Computed values

Formula & Space group & Case & Method & Electron affinity χ [eV] \\
\hline
strontium sulphide & - & (110) slab, ~8 Å thick, outermost Sr replaced by Ba & optB88-vdW & 1.9 \\
hafnium titanate (110) & #141 & film thickness 7.1 Å & LDA & 4.7 \\
GaAlAsSb (112̄0) & #156 & film thickness 8.5 Å & PBE & 3.9 \\
Bi₄Sb₂Te₇S₂ & - & two-dimensional crystal & HSE06@PBE & 4.3 \\